Computed values

With PBE, we obtain for the (100) surface of orthorhombic NiGe (Pnma) (10.6 Å film) a density of states within about 0.2 eV of the Fermi level of 0.447 states/eV per atom.